{"formula": "O3/fluorinated hexagonal La2O3(0001), 15.0 nm⁻² F", "case": "coverage 0.83 per nm², intact", "xc": "r2SCAN+rVV10", "remark": "one of several forms of this termination; the surface is metastable, as it has a lower form; a bond of the surface opens", "shortest bond from adsorbate O to surface La [Å]": 2.52, "largest change in O-O bond length on adsorption [Å]": 0.195}